Calculated properties

r2SCAN run on Ru at the Mo(110)/α-quartz SiO2(0001) coincidence interface with O-terminated SiO2, site of lowest segregation energy, one solute atom per 1.19 nm², near-coincidence match of 17:6 surface cells, in-plane rotation 4.7°, misfit accommodated by straining SiO2 -0.9% and -4.3% (remark: an idealized interface, with no sites tried inside the SiO2; the partner has distorted) finished: shortest Ru-Mo distance from the solute = 2.49 angstrom, shortest Ru-O distance from the solute = 3.24 angstrom, Bader charge of the Ru solute = -0.62 e, atomic volume of the Ru solute (Voronoi) = 16.6 Å3